compound & space group & theory & electrons per atom (filled shells, In 5s) & band centre from the valence band top (filled shells, In 5s) [eV] & electrons per atom (filled shells, In 5p) & electrons per atom (filled shells, Pu 6d) & electrons per atom (filled shells, Pu 5f) & band centre from the valence band top (filled shells, Pu 5f) [eV] \\
\hline
Na2InPuBr6 & R3 & r2SCAN+U & 1.9 & -2.24 & 0.8 & 1.8 & 5.2 & -0.88 \\